DFT results

PBE+D3(BJ) predicts that NaHF2 (space group R-3m) (-3.6% uniaxial strain along [0001], other dimensions held) has an energy difference ΔE with respect to the unstrained lattice of 4.883 meV atom⁻¹ and a uniaxial stress (tension positive) of -3.583 GPa.